{"formula": "hydroxylated (-111) face of monoclinic-phase ZrO2 bearing 4.5 bridging OH groups per square nanometer", "case": "C atom (in C7H12NOZr; bonded to H, 2 C and Zr; one of 5 alike) of the adsorbed product of the step O-Zr(C5H5)(NMe2)2* + H2O → O-Zr(C5H5)(NMe2)(OH)* + HNMe2 (earlier: ZrCp(NMe2)3 binds at O-H and loses NMe2 as HNMe2), adsorbate coverage of 0.75 per nm²", "xc": "r2SCAN ΔSCF on r2SCAN+rVV10 geometries", "remark": "its lab check passed, but had no case like this; the product may have lower forms", "C 1s binding energy (referenced to the vacuum level of the adsorbate-free surface, calibrated to one measured line) [eV]": 289.45}
{"formula": "bare Ru(0001)", "case": "C atom (bonded to H, 2 C and Ru, and to Ru of the surface; one of 2 alike) of intact adsorbed Ru(EtCp)2, coverage 0.99 per nm²", "xc": "r2SCAN on r2SCAN+rVV10 geometries", "remark": "at best metastable, as a reacted form is lower", "Bader atomic charge q(C) in the electronic ground state [e]": -0.23, "Bader charge on core-ionised C, counting the hole's positive charge [e]": -1.23, "number of electrons gained by the adsorbate on core-hole formation from Bader analysis, which overestimates the charge transfer": 0.68}
{"formula": "free-standing pristine hexagonal bilayer SiO2", "case": "in a periodic sheet of 84 atoms", "xc": "r2SCAN+rVV10", "total magnetization [μB]": 0.00, "radius of the widest straight channel through the sheet (to the nuclei) [Å]": 2.61}
{"formula": "alpha-aluminium oxide", "sg": "R-3c, rhombohedral", "case": "lanthanum substituting for aluminum", "xc": "DD-RSH-CAM", "remark": "less sure for a partly filled d or f shell; the host's gap may be too wide", "(4+/2+) CTL above the VBM [eV]": 0.79, "(4+/2+) CTL below the CBM [eV]": 9.19}
{"formula": "Pca2_1 HfO2:Si with 6.25% Si on the cation sublattice and 1.56% uncompensated O vacancies on the O sublattice", "case": "zero pressure, one Hf30Si2O63 SQS", "xc": "r2SCAN+rVV10", "effective coordination number of Si": 5.3, "average length of bonds to Si [Å]": 1.799, "effective coordination number of Hf": 6.4, "average length of bonds to Hf [Å]": 2.119, "effective coordination number of O": 3.1, "average length of bonds to O [Å]": 2.082}
{"formula": "amorphous In-Ga-O with In:Ga = 3:1", "case": "In atom (bonded to 6 O; 3.92 Å from the defect) at interstitial H (charge +1; as a hydroxyl; nearest metals In at 2.6 Å, In at 2.7 Å, In at 2.8 Å, Ga at 2.9 Å and In at 3.5 Å)", "xc": "r²SCAN", "remark": "not checked against measurements; a learned potential made the glass; without the cell's charged background, about 0.2 eV higher per unit of positive charge; with the core hole its sign may differ", "In 1s binding energy shift without final-state effects, relative to the In average in the defect-free film [eV]": -0.06, "initial-state chemical shift of the In 1s XPS binding energy from the same atom's defect-free value [eV]": 0.09}
{"formula": "amorphous mixed oxide of indium, gallium and zinc in the atomic proportions 1:3:2", "case": "Ga atom (bonded to 5 O; 2.93 Å from the defect) at an O vacancy holding one H (charge +1; as H on metal; the missing O was bonded to 3 Ga and 1 Zn; nearest metals Ga at 1.8 Å, Ga at 2.2 Å, Ga at 2.3 Å, Zn at 2.3 Å and Ga at 2.9 Å)", "xc": "HSE06 on r2SCAN geometries", "remark": "such values missed their lab check; a learned potential made the glass", "⁷¹Ga quadrupolar coupling constant C_Q [MHz]": -22.5}
{"formula": "gas-phase dissociative electron attachment e⁻ + SeH(SMe) → SeH⁻ + SMe", "xc": "CCSD(T)//ωB97X-D3(BJ)", "remark": "not checked against measurements", "Eth (thermochemical, 0 K) [eV]": 0.18}
{"formula": "reactant-side complex (gas-phase protolysis, ScBr3 + HI → ScBr2I + HBr)", "case": "total electron spin 0", "xc": "r2SCAN-D4//ωB97X-D3(BJ)", "remark": "not checked against measurements", "enthalpy at 298 K with respect to the infinitely separated reactants [kJ mol⁻¹]": -56.7}
{"formula": "Si(100)-p(2×2) + 6.8 H/nm², adsorbed on the bare buckled-dimer surface", "case": "reaction 1/2 H2(g) → H(surface), surface area of 1.18 nm² per cell", "xc": "rev-vdW-DF2//r2SCAN+rVV10", "remark": "r2SCAN+rVV10 missed its lab check on metals", "mean energy of reaction for building up this coverage from zero [eV]": -0.95, "mean reaction energy between 5.1 nm⁻² and this coverage [eV]": -0.98}
{"formula": "amorphous Al2O3 on amorphous InGaZnO4", "case": "In atom (bonded to 5 O at 2.00 to 2.43 Å; 2.1 Å from the defect's centre; 1.1 Å into the amorphous InGaZnO4 from the interface) at an O vacancy (charge +2; 0.4 Å into the amorphous Al2O3 from the interface) in a stack", "xc": "r2SCAN ΔSCF on HSE06 geometries", "remark": "atoms' shifts narrowly missed their lab check; one small model of the interface; includes a wider rearrangement of the stack; atoms move off their sites", "In 3d binding energy shift relative to the average inside the defect-free amorphous InGaZnO4 [eV]": 0.65}
{"formula": "unimolecular gas-phase decomposition of SeH(SiH3) to SeH + SiH3", "xc": "r2SCAN-D4//ωB97X-D3(BJ)", "remark": "not checked against measurements", "BDE(0 K) [eV]": 3.11}